Calculated properties

DFT-PBEsol gives NdYTa2O8 (space group P2) a mean distance from Nd to its 8 nearest neighbours of 2.418 Å and a mean distance from Y to its 8 nearest neighbours of 2.373 Å.